Formula & Space group & Theory & Formation energy per atom [eV atom⁻¹] \\
\hline
tetragonal BeNb$_4$Te$_2$Cl$_2$ & I4/mmm & r²SCAN+rVV10 & -0.79 \\